Relaxed structures from a DFT study of Ti substituting for Al at the coincidence interface of Al3Sc(111) with N-terminated wurtzite AlN(000-1)

They can include metastable forms and reference structures, such as a clean host or a free molecule. Learned potentials proposed many of the starting structures, and made any amorphous part.

A periodic cell (Al132N52Sc27Ti), relaxed in r2SCAN with the first 42 atoms held:
212
Lattice="11.5584 0 0 -5.7792 10.0099 0 0.4357 -1.8215 26.6868" pbc="T T T"
Al 9.463 2.091 21.524
N 1.896 -0.734 21.646
N 5.02 0.044 21.645
N 8.093 0.797 21.587
N -0.288 1.554 21.588
N 5.932 3.157 21.632
N -2.54 3.924 21.591
N 0.586 4.606 21.641
N 3.678 5.422 21.628
N -1.651 6.96 21.646
N 4.521 8.515 21.634
N 2.839 2.342 21.706
N 6.767 6.238 21.708
N 1.432 7.695 21.701
Al 0.093 -0.245 22.242
Al 3.24 0.523 22.241
Al 6.345 1.363 22.238
Al 4.173 3.673 22.249
Al -1.172 5.153 22.244
Al 1.919 5.875 22.246
Al 4.947 6.727 22.242
Al -3.413 7.491 22.241
Al -0.34 8.261 22.237
Al 8.54 -0.987 22.253
Al 1.031 2.829 22.266
Al 7.252 4.425 22.26
Al 2.216 -0.417 24.783
Al 5.123 -0.433 24.786
Al 5.075 4.538 24.823
Al 2.209 4.629 24.821
Al -2.12 7.066 24.789
Al 3.72 7.064 24.816
Al 8.05 -0.421 24.884
Al 10.939 -0.405 24.853
Al 6.552 2.018 24.858
Al 0.74 2.106 24.886
Sc 3.612 2.074 24.883
Al 7.989 4.525 24.888
Al -0.712 4.599 24.859
Sc 6.587 7.032 24.88
Sc 0.801 7.121 24.885
Sc 9.444 2.069 24.973
Al 3.242 2.205 0.539
Al 1.78 4.737 0.545
Al 4.679 4.7 0.525
Al 0.334 7.226 0.524
Al 6.112 7.196 0.542
Al -3.983 9.729 0.538
Al -1.109 9.72 0.539
Al 1.818 9.718 0.54
Al 4.695 9.726 0.523
Sc 0.373 2.237 0.581
Sc 6.134 2.179 0.577
Al 9.036 2.204 0.576
Al -1.103 4.736 0.58
Al 7.552 4.7 0.579
Sc -2.576 7.226 0.582
Sc 3.237 7.218 0.581
Al 0.358 0.54 2.927
Sc 3.242 0.534 2.92
Al 6.135 0.529 2.923
Sc 9.029 0.526 2.92
Al -1.089 3.041 2.946
Al 1.802 3.043 2.925
Al 4.686 3.029 2.929
Al 7.578 3.03 2.946
Al -2.545 5.538 2.947
Al 3.239 5.54 2.932
Sc 6.119 5.533 2.924
Sc 0.354 5.55 2.924
Al -3.99 8.041 2.923
Al -1.099 8.044 2.925
Al 1.801 8.042 2.929
Al 4.684 8.035 2.928
Al 7.587 1.348 5.301
Al 1.797 1.361 5.286
Al 4.699 1.357 5.296
Al 10.471 1.353 5.298
Al 0.364 3.875 5.301
Sc 3.249 3.86 5.298
Al 6.132 3.865 5.309
Sc 9.025 3.861 5.34
Al -1.083 6.364 5.307
Al 1.804 6.366 5.309
Al 4.688 6.36 5.31
Al 7.564 6.36 5.3
Al -2.537 8.859 5.289
Sc 0.358 8.863 5.279
Al 3.248 8.862 5.303
Sc 6.132 8.861 5.28
Al 1.829 -0.273 7.647
Sc 0.362 2.239 7.648
Sc 6.183 2.166 7.643
Al 4.648 -0.322 7.669
Al 7.542 -0.338 7.686
Al 10.479 -0.288 7.663
Al 3.281 2.13 7.689
Al 9.037 2.186 7.711
Al -1.084 4.695 7.712
Al 1.836 4.678 7.691
Al 4.713 4.665 7.694
Al 7.574 4.687 7.727
Sc -2.577 7.162 7.656
Al 0.333 7.181 7.661
Sc 3.251 7.192 7.702
Al 6.132 7.222 7.696
Al 0.504 0.643 9.898
Al -1.243 8.047 9.915
Al 5.971 0.316 10.009
Al 4.739 2.8 9.991
Al 2.038 2.971 10.017
Al 4.701 8.127 10.039
Al -4.026 8.28 10.02
Sc 8.954 0.518 10.07
Al -1.059 3.023 10.149
Al 7.679 3.031 10.107
Sc 0.415 5.449 10.089
Al -2.519 5.505 10.103
Al 3.316 5.5 10.059
Sc 6.173 5.575 10.133
Al 1.74 7.972 10.057
Sc 3.244 0.576 11.97
Sc 0.091 -0.563 12.3
Ti 6.3 1.747 12.265
Al 0.788 2.747 12.334
Sc 3.829 3.841 12.325
Al -3.239 7.291 12.324
Sc 0.028 8.497 12.294
Al 9.251 2.221 12.424
Al -1.255 5.005 12.425
Al 1.928 6.208 12.423
Al 4.758 6.651 12.434
Al 2.995 8.89 12.432
Al 7.433 4.418 12.461
N 3.212 0.562 14.161
N 6.344 1.375 14.238
N 0.962 2.867 14.279
N -3.428 7.47 14.258
N -0.312 8.284 14.347
N 8.561 -0.967 14.387
N 0.119 -0.231 14.374
N 9.446 2.09 14.358
N 4.07 3.665 14.383
N 7.246 4.448 14.387
N -1.197 5.177 14.352
N 1.885 5.961 14.368
N 5.004 6.712 14.38
Al 1.927 -0.727 14.806
Al 4.981 0.084 14.784
Al 8.111 0.823 14.85
Al 2.755 2.33 14.803
Al 5.871 3.183 14.829
Al -1.636 6.988 14.83
Al -0.346 1.563 14.86
Al -2.538 3.896 14.875
Al 0.571 4.668 14.85
Al 3.653 5.458 14.905
Al 6.784 6.228 14.859
Al 1.452 7.754 14.886
Al 4.554 8.505 14.889
N 1.923 -0.732 16.722
N 4.996 0.071 16.707
N 2.772 2.333 16.717
N 5.894 3.136 16.739
N -1.661 6.98 16.742
N 8.109 0.828 16.786
N -0.335 1.585 16.79
N -2.541 3.889 16.804
N 0.574 4.654 16.758
N 3.667 5.442 16.797
N 6.79 6.229 16.761
N 1.442 7.743 16.777
N 4.556 8.509 16.785
Al 8.554 -0.993 17.291
Al 0.135 -0.233 17.262
Al 3.228 0.559 17.287
Al 6.317 1.346 17.275
Al 9.451 2.097 17.331
Al 1.023 2.866 17.287
Al 4.106 3.628 17.269
Al 7.22 4.429 17.276
Al -1.196 5.191 17.28
Al 1.888 5.949 17.311
Al 5.012 6.718 17.312
Al -3.429 7.489 17.298
Al -0.334 8.276 17.27
N 8.542 -1.012 19.192
N 0.137 -0.246 19.17
N 3.229 0.555 19.195
N 6.311 1.337 19.175
N 1.053 2.858 19.188
N 4.123 3.628 19.185
N 7.214 4.443 19.184
N -1.188 5.198 19.182
N 1.891 5.938 19.21
N 5.007 6.718 19.212
N -3.432 7.483 19.205
N -0.328 8.268 19.189
N 9.458 2.093 19.329
Al 1.907 -0.738 19.744
Al 4.999 0.044 19.743
Al 8.039 0.745 19.682
Al -0.218 1.542 19.68
Al 5.9 3.143 19.736
Al -2.568 3.998 19.681
Al 0.579 4.644 19.747
Al 3.675 5.425 19.732
Al -1.649 6.984 19.741
Al 4.55 8.508 19.737
Al 2.823 2.35 19.772
Al 6.772 6.23 19.772
Al 1.434 7.715 19.764

A periodic cell (Al132N52Sc27Ti), relaxed in r2SCAN with the first 42 atoms held:
212
Lattice="11.5584 0 0 -5.7792 10.0099 0 0.4357 -1.8215 26.6868" pbc="T T T"
Al 9.463 2.091 21.524
N 1.896 -0.734 21.646
N 5.02 0.044 21.645
N 8.093 0.797 21.587
N -0.288 1.554 21.588
N 5.932 3.157 21.632
N -2.54 3.924 21.591
N 0.586 4.606 21.641
N 3.678 5.422 21.628
N -1.651 6.96 21.646
N 4.521 8.515 21.634
N 2.839 2.342 21.706
N 6.767 6.238 21.708
N 1.432 7.695 21.701
Al 0.093 -0.245 22.242
Al 3.24 0.523 22.241
Al 6.345 1.363 22.238
Al 4.173 3.673 22.249
Al -1.172 5.153 22.244
Al 1.919 5.875 22.246
Al 4.947 6.727 22.242
Al -3.413 7.491 22.241
Al -0.34 8.261 22.237
Al 8.54 -0.987 22.253
Al 1.031 2.829 22.266
Al 7.252 4.425 22.26
Al 2.216 -0.417 24.783
Al 5.123 -0.433 24.786
Al 5.075 4.538 24.823
Al 2.209 4.629 24.821
Al -2.12 7.066 24.789
Al 3.72 7.064 24.816
Al 8.05 -0.421 24.884
Al 10.939 -0.405 24.853
Al 6.552 2.018 24.858
Al 0.74 2.106 24.886
Sc 3.612 2.074 24.883
Al 7.989 4.525 24.888
Al -0.712 4.599 24.859
Sc 6.587 7.032 24.88
Sc 0.801 7.121 24.885
Sc 9.444 2.069 24.973
Al 3.242 2.227 0.54
Al 4.68 4.722 0.524
Al 1.779 4.76 0.542
Al 0.334 7.247 0.524
Al 6.113 7.22 0.544
Al -1.109 9.741 0.539
Al 1.82 9.74 0.541
Al 4.698 9.748 0.524
Al -3.982 9.751 0.538
Sc 6.136 2.201 0.579
Al 9.038 2.226 0.579
Sc 0.373 2.258 0.579
Al 7.554 4.722 0.579
Al -1.103 4.758 0.579
Sc -2.576 7.25 0.582
Sc 3.238 7.241 0.581
Al 0.358 0.577 2.929
Sc 3.242 0.577 2.92
Al 6.136 0.568 2.923
Sc 9.032 0.567 2.924
Al -1.088 3.082 2.947
Al 1.8 3.083 2.923
Al 4.688 3.069 2.924
Al 7.58 3.071 2.946
Al -2.544 5.58 2.947
Sc 0.355 5.591 2.921
Al 3.239 5.583 2.929
Sc 6.121 5.576 2.925
Al -3.991 8.083 2.926
Al -1.101 8.085 2.928
Al 1.804 8.083 2.93
Al 4.687 8.079 2.931
Al 1.797 1.424 5.296
Al 4.7 1.416 5.288
Al 7.591 1.403 5.298
Al 10.469 1.41 5.311
Al 0.362 3.93 5.303
Sc 3.247 3.922 5.279
Al 6.133 3.924 5.307
Sc 9.026 3.919 5.341
Al -1.084 6.425 5.297
Al 1.803 6.425 5.305
Al 4.687 6.424 5.308
Al 7.564 6.421 5.303
Al -2.533 8.92 5.287
Sc 0.363 8.922 5.28
Al 3.251 8.924 5.31
Sc 6.135 8.926 5.3
Al 4.644 -0.249 7.646
Sc 0.354 2.303 7.644
Al 7.559 -0.27 7.695
Al 1.837 -0.19 7.693
Al 10.485 -0.219 7.696
Al 3.275 2.219 7.669
Sc 6.187 2.228 7.653
Al 9.033 2.245 7.724
Al 1.843 4.731 7.686
Al 4.716 4.739 7.66
Al -1.09 4.764 7.713
Al 7.576 4.753 7.713
Sc -2.579 7.235 7.651
Al 0.332 7.25 7.663
Sc 3.246 7.26 7.702
Al 6.132 7.291 7.692
Al 4.75 2.94 9.911
Al -1.273 8.157 9.902
Al 5.94 0.42 10.023
Al 0.519 0.731 9.993
Al 2.062 3.041 10.012
Al 1.715 8.047 10.035
Al -4.056 8.32 10.015
Sc 8.959 0.585 10.135
Al 7.587 3.1 10.096
Al -1.148 3.16 10.11
Sc 0.394 5.527 10.071
Al 3.326 5.561 10.058
Sc 6.175 5.673 10.091
Al 4.681 8.165 10.063
Al -2.548 5.606 10.153
Sc 3.208 0.549 11.968
Sc 0.083 -0.573 12.337
Al 6.435 1.57 12.341
Ti 0.655 2.595 12.264
Sc 3.737 3.815 12.294
Al -3.243 7.336 12.319
Sc -0.005 8.407 12.289
Al 7.392 4.429 12.425
Al -1.229 4.904 12.42
Al 1.912 6.199 12.421
Al 4.764 6.611 12.424
Al 2.964 8.845 12.446
Al 9.341 2.235 12.47
N 3.236 0.52 14.159
N 0.963 2.817 14.235
N 6.359 1.329 14.285
N 4.087 3.623 14.348
N -3.424 7.434 14.257
N 0.119 -0.279 14.405
N 9.416 2.068 14.4
N 7.221 4.407 14.351
N -1.21 5.154 14.351
N 1.888 5.924 14.367
N 4.997 6.683 14.369
N -0.312 8.254 14.351
N 2.787 9.018 14.402
Al 1.937 -0.761 14.808
Al 4.995 0.049 14.805
Al 2.766 2.291 14.78
Al 5.873 3.128 14.832
Al 0.565 4.634 14.825
Al 6.777 6.194 14.845
Al -1.636 6.957 14.835
Al 8.108 0.79 14.892
Al -0.364 1.52 14.854
Al -2.559 3.878 14.876
Al 3.659 5.415 14.893
Al 1.455 7.723 14.883
Al 4.55 8.466 14.906
N 1.928 -0.756 16.724
N 4.999 0.046 16.722
N 2.774 2.31 16.7
N 5.893 3.115 16.743
N 0.571 4.625 16.74
N -1.66 6.959 16.745
N 8.111 0.801 16.816
N -0.336 1.565 16.784
N -2.552 3.875 16.804
N 3.669 5.413 16.788
N 6.789 6.204 16.751
N 1.443 7.717 16.777
N 4.555 8.481 16.796
Al 8.553 -1.021 17.303
Al 0.136 -0.255 17.257
Al 3.229 0.539 17.287
Al 6.316 1.326 17.286
Al 9.451 2.082 17.33
Al 1.025 2.843 17.278
Al 4.106 3.605 17.27
Al 7.213 4.41 17.283
Al -1.197 5.17 17.275
Al 1.888 5.921 17.301
Al 5.011 6.691 17.312
Al -3.429 7.466 17.298
Al -0.332 8.252 17.276
N 8.541 -1.029 19.201
N 0.136 -0.257 19.168
N 3.228 0.545 19.196
N 6.31 1.326 19.182
N 1.054 2.846 19.181
N 4.121 3.615 19.184
N 7.212 4.432 19.187
N -1.187 5.186 19.178
N 1.89 5.922 19.203
N 5.007 6.702 19.211
N -3.433 7.47 19.204
N -0.328 8.255 19.193
N 9.46 2.085 19.33
Al 1.906 -0.748 19.743
Al 4.999 0.033 19.743
Al 8.041 0.734 19.681
Al -0.218 1.532 19.679
Al 5.898 3.133 19.738
Al -2.568 3.989 19.679
Al 0.579 4.632 19.746
Al 3.673 5.413 19.732
Al -1.649 6.972 19.741
Al 4.55 8.496 19.736
Al 2.822 2.339 19.772
Al 6.771 6.219 19.775
Al 1.433 7.7 19.765

A periodic cell (Al132N52Sc27Ti), relaxed in r2SCAN with the first 42 atoms held:
212
Lattice="11.5584 0 0 -5.7792 10.0099 0 0.4357 -1.8215 26.6868" pbc="T T T"
Al 9.463 2.091 21.524
N 1.896 -0.734 21.646
N 5.02 0.044 21.645
N 8.093 0.797 21.587
N -0.288 1.554 21.588
N 5.932 3.157 21.632
N -2.54 3.924 21.591
N 0.586 4.606 21.641
N 3.678 5.422 21.628
N -1.651 6.96 21.646
N 4.521 8.515 21.634
N 2.839 2.342 21.706
N 6.767 6.238 21.708
N 1.432 7.695 21.701
Al 0.093 -0.245 22.242
Al 3.24 0.523 22.241
Al 6.345 1.363 22.238
Al 4.173 3.673 22.249
Al -1.172 5.153 22.244
Al 1.919 5.875 22.246
Al 4.947 6.727 22.242
Al -3.413 7.491 22.241
Al -0.34 8.261 22.237
Al 8.54 -0.987 22.253
Al 1.031 2.829 22.266
Al 7.252 4.425 22.26
Al 2.216 -0.417 24.783
Al 5.123 -0.433 24.786
Al 5.075 4.538 24.823
Al 2.209 4.629 24.821
Al -2.12 7.066 24.789
Al 3.72 7.064 24.816
Al 8.05 -0.421 24.884
Al 10.939 -0.405 24.853
Al 6.552 2.018 24.858
Al 0.74 2.106 24.886
Sc 3.612 2.074 24.883
Al 7.989 4.525 24.888
Al -0.712 4.599 24.859
Sc 6.587 7.032 24.88
Sc 0.801 7.121 24.885
Sc 9.444 2.069 24.973
Al 3.224 2.214 0.535
Al 1.762 4.747 0.538
Al 4.663 4.71 0.522
Al 0.317 7.236 0.521
Al 6.095 7.208 0.539
Al -4.001 9.737 0.536
Al -1.127 9.73 0.534
Al 1.801 9.728 0.539
Al 4.681 9.735 0.521
Sc 0.355 2.247 0.577
Sc 6.117 2.188 0.574
Al 9.02 2.212 0.576
Al -1.119 4.747 0.578
Al 7.535 4.711 0.575
Sc -2.593 7.237 0.579
Sc 3.22 7.229 0.577
Al 6.104 0.546 2.917
Sc 9 0.543 2.92
Al 0.326 0.554 2.922
Sc 3.209 0.553 2.912
Al 4.657 3.047 2.919
Al 7.546 3.048 2.941
Al -1.12 3.059 2.944
Al 1.768 3.06 2.914
Al -2.577 5.561 2.946
Sc 0.323 5.57 2.914
Al 3.208 5.561 2.923
Sc 6.089 5.555 2.918
Al -4.023 8.06 2.918
Al -1.131 8.064 2.921
Al 1.771 8.061 2.924
Al 4.657 8.056 2.921
Al 1.749 1.385 5.283
Al 4.651 1.386 5.28
Al 7.542 1.376 5.289
Al 10.417 1.371 5.311
Al 0.315 3.904 5.292
Sc 3.197 3.89 5.266
Al 6.086 3.886 5.293
Sc 8.978 3.888 5.331
Al -1.13 6.393 5.298
Al 1.747 6.387 5.296
Al 4.646 6.388 5.303
Al 7.513 6.387 5.306
Al -2.584 8.885 5.285
Sc 0.317 8.893 5.27
Al 3.205 8.893 5.302
Sc 6.09 8.886 5.283
Al 4.581 -0.287 7.636
Al 3.217 2.172 7.64
Sc 0.303 2.274 7.64
Al 4.658 4.7 7.648
Al 7.496 -0.312 7.683
Al 10.421 -0.303 7.722
Al 1.775 -0.238 7.667
Sc 6.129 2.187 7.653
Al 8.98 2.211 7.701
Al -1.133 4.733 7.698
Al 1.777 4.695 7.68
Al 7.516 4.718 7.705
Sc -2.641 7.196 7.657
Al 0.265 7.22 7.666
Sc 3.164 7.202 7.658
Al 6.04 7.289 7.757
Al 0.306 0.613 9.866
Al 4.653 2.877 9.902
Al -1.379 8.139 9.921
Al 5.843 0.387 10.026
Al 1.963 2.954 10.014
Al 3.269 5.533 10.013
Al 1.69 8.013 10.015
Al -4.206 8.278 10.035
Sc 8.825 0.584 10.129
Al -1.149 3.063 10.101
Sc 0.347 5.479 10.09
Al -2.573 5.551 10.133
Sc 6.136 5.573 10.108
Al 7.489 3.039 10.155
Ti 4.516 8.12 10.215
Sc 3.244 0.557 11.97
Sc 0.08 -0.475 12.332
Al 6.593 1.379 12.345
Al 0.755 2.687 12.35
Sc 3.778 3.851 12.282
Al -3.191 7.379 12.315
Sc -0.053 8.35 12.289
Al 7.434 4.461 12.438
Al -1.264 4.968 12.44
Al 1.941 6.221 12.409
Al 4.849 6.612 12.431
Al 2.904 8.904 12.425
Al 9.373 2.254 12.461
N 3.254 0.551 14.159
N 6.399 1.34 14.289
N 0.998 2.86 14.298
N 4.119 3.632 14.337
N -3.413 7.456 14.257
N 0.136 -0.238 14.408
N 9.468 2.084 14.391
N 7.247 4.412 14.358
N -1.187 5.166 14.365
N 1.914 5.939 14.359
N 5.025 6.713 14.365
N -0.297 8.267 14.358
N 2.834 9.027 14.389
Al 1.952 -0.736 14.805
Al 5.019 0.066 14.799
Al 2.79 2.32 14.801
Al 5.901 3.131 14.832
Al 6.801 6.206 14.849
Al -1.624 6.972 14.842
Al 8.155 0.802 14.889
Al -0.318 1.564 14.879
Al -2.532 3.885 14.881
Al 0.592 4.657 14.853
Al 3.687 5.431 14.881
Al 1.482 7.742 14.868
Al 4.582 8.491 14.918
N 1.944 -0.74 16.724
N 5.017 0.058 16.719
N 2.797 2.326 16.716
N 5.911 3.123 16.743
N -1.647 6.971 16.749
N 8.136 0.811 16.812
N -0.316 1.581 16.806
N -2.533 3.882 16.809
N 0.589 4.648 16.76
N 3.69 5.425 16.781
N 6.806 6.213 16.752
N 1.464 7.733 16.768
N 4.576 8.494 16.802
Al 8.571 -1.011 17.304
Al 0.154 -0.241 17.266
Al 3.248 0.551 17.29
Al 6.335 1.334 17.282
Al 9.469 2.092 17.341
Al 1.045 2.861 17.288
Al 4.126 3.618 17.275
Al 7.23 4.418 17.283
Al -1.183 5.182 17.282
Al 1.909 5.94 17.303
Al 5.029 6.701 17.314
Al -3.416 7.479 17.299
Al -0.314 8.264 17.271
N 8.551 -1.022 19.201
N 0.147 -0.251 19.174
N 3.239 0.55 19.198
N 6.32 1.331 19.18
N 1.065 2.855 19.189
N 4.132 3.623 19.187
N 7.222 4.438 19.187
N -1.179 5.193 19.183
N 1.903 5.932 19.205
N 5.017 6.708 19.212
N -3.425 7.477 19.205
N -0.317 8.261 19.19
N 9.467 2.091 19.335
Al 1.915 -0.743 19.745
Al 5.008 0.038 19.743
Al 8.048 0.738 19.682
Al -0.209 1.539 19.681
Al 5.908 3.138 19.739
Al -2.56 3.995 19.682
Al 0.588 4.64 19.746
Al 3.683 5.42 19.734
Al -1.641 6.979 19.741
Al 4.559 8.501 19.738
Al 2.832 2.345 19.773
Al 6.78 6.224 19.775
Al 1.442 7.707 19.767

A periodic cell (Al132N52Sc27Ti, net moment 0.8 μB), relaxed in r2SCAN with the first 42 atoms held:
212
Lattice="11.5584 0 0 -5.7792 10.0099 0 0.4357 -1.8215 26.6868" pbc="T T T"
Al 9.463 2.091 21.524
N 1.896 -0.734 21.646
N 5.02 0.044 21.645
N 8.093 0.797 21.587
N -0.288 1.554 21.588
N 5.932 3.157 21.632
N -2.54 3.924 21.591
N 0.586 4.606 21.641
N 3.678 5.422 21.628
N -1.651 6.96 21.646
N 4.521 8.515 21.634
N 2.839 2.342 21.706
N 6.767 6.238 21.708
N 1.432 7.695 21.701
Al 0.093 -0.245 22.242
Al 3.24 0.523 22.241
Al 6.345 1.363 22.238
Al 4.173 3.673 22.249
Al -1.172 5.153 22.244
Al 1.919 5.875 22.246
Al 4.947 6.727 22.242
Al -3.413 7.491 22.241
Al -0.34 8.261 22.237
Al 8.54 -0.987 22.253
Al 1.031 2.829 22.266
Al 7.252 4.425 22.26
Al 2.216 -0.417 24.783
Al 5.123 -0.433 24.786
Al 5.075 4.538 24.823
Al 2.209 4.629 24.821
Al -2.12 7.066 24.789
Al 3.72 7.064 24.816
Al 8.05 -0.421 24.884
Al 10.939 -0.405 24.853
Al 6.552 2.018 24.858
Al 0.74 2.106 24.886
Sc 3.612 2.074 24.883
Al 7.989 4.525 24.888
Al -0.712 4.599 24.859
Sc 6.587 7.032 24.88
Sc 0.801 7.121 24.885
Sc 9.444 2.069 24.973
Al 3.236 2.223 0.536
Al 4.676 4.718 0.521
Al 1.774 4.756 0.54
Al 0.329 7.243 0.525
Al 6.108 7.213 0.539
Al -3.987 9.747 0.534
Al -1.113 9.737 0.537
Al 1.813 9.737 0.541
Al 4.692 9.743 0.522
Sc 6.13 2.197 0.576
Al 9.031 2.222 0.577
Sc 0.366 2.256 0.576
Al 7.549 4.717 0.576
Al -1.109 4.754 0.579
Sc -2.581 7.245 0.581
Sc 3.232 7.236 0.576
Al 0.347 0.571 2.921
Sc 3.232 0.567 2.911
Al 6.126 0.562 2.923
Sc 9.021 0.56 2.921
Al -1.099 3.076 2.947
Al 1.79 3.077 2.914
Al 4.68 3.06 2.919
Al 7.57 3.065 2.947
Sc 0.344 5.585 2.919
Al 3.23 5.573 2.921
Sc 6.111 5.568 2.915
Al -3.997 8.071 2.918
Al -1.111 8.076 2.929
Al 1.792 8.075 2.925
Al 4.676 8.069 2.921
Al -2.554 5.572 2.95
Al 1.786 1.407 5.268
Al 4.683 1.406 5.285
Al 7.58 1.398 5.303
Al 10.449 1.4 5.305
Al 0.344 3.93 5.295
Sc 3.233 3.91 5.268
Al 6.125 3.908 5.302
Al -1.103 6.409 5.308
Al 1.793 6.413 5.297
Al 4.675 6.408 5.296
Al 7.555 6.403 5.302
Al -2.548 8.906 5.284
Sc 0.349 8.912 5.283
Al 3.235 8.905 5.297
Sc 6.119 8.905 5.272
Sc 9.015 3.905 5.361
Al 1.818 -0.212 7.644
Sc 0.367 2.289 7.604
Al 4.707 4.727 7.649
Al 4.625 -0.261 7.657
Al 7.544 -0.279 7.684
Al 10.456 -0.234 7.652
Al 3.263 2.201 7.655
Sc 6.173 2.214 7.654
Al 1.838 4.726 7.672
Al 7.561 4.736 7.721
Sc -2.602 7.222 7.674
Al 0.31 7.237 7.656
Sc 3.23 7.242 7.687
Al 6.114 7.287 7.676
Al 9.057 2.282 7.817
Al -1.12 4.71 7.793
Al 0.444 0.697 9.858
Al 4.711 2.937 9.883
Al -1.29 8.141 9.919
Al 5.925 0.412 10.035
Al 1.982 3.02 10.016
Al 1.721 8.053 10.029
Al 4.673 8.145 10.039
Al -4.065 8.366 10.026
Sc 8.898 0.523 10.112
Al 3.323 5.525 10.053
Sc 0.43 5.556 10.067
Sc 6.174 5.682 10.066
Al 7.685 3.081 10.161
Al -2.525 5.503 10.179
Ti -0.976 3.065 10.356
Sc 3.269 0.555 11.996
Sc 0.043 -0.486 12.274
Sc 3.874 3.804 12.317
Al -3.154 7.352 12.293
Sc 0.007 8.401 12.296
Al 6.264 1.618 12.371
Al 9.453 2.028 12.443
Al 0.846 2.682 12.363
Al 6.95 4.388 12.404
Al -1.062 5.048 12.388
Al 1.95 6.207 12.429
Al 4.779 6.626 12.426
Al 2.98 8.859 12.452
N 3.241 0.532 14.172
N -3.418 7.446 14.238
N 6.36 1.317 14.32
N 0.976 2.845 14.307
N 7.245 4.402 14.301
N -1.203 5.136 14.304
N 0.125 -0.238 14.367
N 9.432 2.07 14.351
N 4.09 3.635 14.386
N 1.895 5.929 14.376
N 5.017 6.694 14.374
N -0.302 8.255 14.361
N 2.793 9.019 14.409
Al 1.933 -0.75 14.793
Al 5 0.045 14.82
Al 2.77 2.306 14.804
Al 5.881 3.117 14.836
Al 6.8 6.202 14.834
Al -1.633 6.958 14.815
Al 8.112 0.791 14.886
Al -0.338 1.552 14.876
Al -2.548 3.873 14.857
Al 0.578 4.64 14.859
Al 3.668 5.43 14.901
Al 1.464 7.728 14.892
Al 4.569 8.486 14.888
N 1.926 -0.752 16.715
N 5 0.044 16.734
N 2.782 2.315 16.721
N 5.905 3.122 16.745
N 6.802 6.2 16.739
N -1.656 6.954 16.73
N 8.123 0.809 16.811
N -0.335 1.571 16.795
N -2.545 3.875 16.782
N 0.57 4.64 16.759
N 3.675 5.424 16.796
N 1.45 7.723 16.784
N 4.568 8.49 16.785
Al 8.564 -1.015 17.297
Al 0.14 -0.251 17.265
Al 3.231 0.54 17.291
Al 6.323 1.327 17.281
Al 9.454 2.086 17.341
Al 1.031 2.85 17.286
Al 4.114 3.612 17.271
Al 7.222 4.413 17.285
Al -1.198 5.174 17.283
Al 1.895 5.932 17.311
Al 5.022 6.699 17.305
Al -3.424 7.469 17.289
Al -0.329 8.25 17.275
N 8.547 -1.025 19.197
N 0.14 -0.255 19.171
N 3.229 0.544 19.198
N 6.313 1.327 19.18
N 1.056 2.85 19.186
N 4.127 3.618 19.186
N 7.219 4.435 19.186
N -1.189 5.187 19.18
N 1.894 5.926 19.21
N 5.014 6.707 19.206
N -3.43 7.472 19.198
N -0.326 8.253 19.192
N 9.461 2.09 19.332
Al 1.909 -0.748 19.745
Al 5.001 0.033 19.742
Al 8.042 0.735 19.682
Al -0.214 1.535 19.682
Al 5.902 3.134 19.738
Al -2.566 3.992 19.688
Al 0.582 4.635 19.748
Al 3.679 5.416 19.732
Al -1.649 6.975 19.743
Al 4.554 8.498 19.738
Al 2.826 2.341 19.772
Al 6.775 6.223 19.775
Al 1.437 7.704 19.766
